DFT results

tetragonal Sr2Rh3PdBi4 (P-4m2, No. 115)
functional: r2SCAN+rVV10
Rh 4d orbital occupancy per atom: 8.6
DOS-weighted average of E − EF over occupied Rh 4d states: -2.15 eV
Pd 4d orbital occupancy per atom: 9.4
DOS-weighted average of E − EF over occupied Pd 4d states: -3.15 eV
Bi 6s orbital occupancy per atom: 1.7
DOS-weighted average of E − EF over occupied Bi 6s states: -11.43 eV

rhombohedral Hf3VSe8 (R-3m, No. 166)
functional: r2SCAN+rVV10
Hf 5d orbital occupancy per atom: 2.7
V 3d orbital occupancy per atom: 3.6
DOS-weighted average of E − EF over occupied V 3d states: -2.05 eV
Se 4p orbital occupancy per atom: 4.5
DOS-weighted average of E − EF over occupied Se 4p states: -2.60 eV

tetragonal BaPd2InSn (P4/nmm, No. 129)
functional: DFT (r2SCAN)
Ba 5p orbital occupancy per atom: 6.0
DOS-weighted average of E − EF over occupied Ba 5p states: -13.57 eV
Pd 4d orbital occupancy per atom: 9.4
DOS-weighted average of E − EF over occupied Pd 4d states: -3.05 eV
In 5s orbital occupancy per atom: 1.3
DOS-weighted average of E − EF over occupied In 5s states: -5.39 eV

monoclinic RbPbYTe3 (P21/m, No. 11)
functional: r2SCAN+rVV10
Rb 4p orbital occupancy per atom: 6.0
occupied Rb 4p band center relative to the valence band maximum: -11.42 eV
Pb 6s orbital occupancy per atom: 1.8
occupied Pb 6s band center relative to the valence band maximum: -8.01 eV
Pb 6p orbital occupancy per atom: 2.1
Y 4d orbital occupancy per atom: 1.8

monoclinic K2LaInBr6 (P21/c, No. 14)
functional: r2SCAN+rVV10
K 3p orbital occupancy per atom: 6.0
occupied K 3p band center relative to the valence band maximum: -13.06 eV
La 5d orbital occupancy per atom: 1.6
La 4f orbital occupancy per atom: 0.2
occupied La 4f band center relative to the valence band maximum: -1.87 eV
In 5s orbital occupancy per atom: 1.9

tetragonal TiV4 (P42/mnm, No. 136)
functional: DFT (r2SCAN)
Ti 3d orbital occupancy per atom: 3.0
DOS-weighted average of E − EF over occupied Ti 3d states: -1.12 eV
V 3d orbital occupancy per atom: 4.0
DOS-weighted average of E − EF over occupied V 3d states: -1.32 eV

tetragonal Zr2Ir2Au (P4/mbm, No. 127)
functional: DFT (r2SCAN)
Zr 4d orbital occupancy per atom: 3.0
DOS-weighted average of E − EF over occupied Zr 4d states: -3.00 eV
Ir 5d orbital occupancy per atom: 8.0
DOS-weighted average of E − EF over occupied Ir 5d states: -3.00 eV
Au 5d orbital occupancy per atom: 9.6
DOS-weighted average of E − EF over occupied Au 5d states: -4.57 eV

tetragonal Sr2Pd3Ga4Si (P-4m2, No. 115)
functional: DFT (r2SCAN)
Pd 4d orbital occupancy per atom: 9.4
DOS-weighted average of E − EF over occupied Pd 4d states: -3.39 eV
Ga 4s orbital occupancy per atom: 1.3
DOS-weighted average of E − EF over occupied Ga 4s states: -6.41 eV
Ga 4p orbital occupancy per atom: 2.3
DOS-weighted average of E − EF over occupied Ga 4p states: -2.92 eV